RPBE run on diffusive transport of chlorine along the Rh(111)/TiN(111) coincidence interface (TiN terminated by Ti), 16:13 heterointerface supercell, azimuthal angle 13.9°, misfit strain of -0.4% and -0.4% accommodated in TiN (remark: the same calculation in r2SCAN missed its lab check; an idealized interface) finished: migration barrier of the pair of substitutional Cl and a vacancy on Rh sites (along [-101]) = 2.65 eV, migration barrier of the pair of substitutional Cl and a vacancy on Rh sites (along [1-21]) = 2.65 eV, migration barrier of the Cl interstitial or interstitialcy (along [-101]) = 1.79 eV, migration barrier of the Cl interstitial or interstitialcy (along [1-21]) = 1.79 eV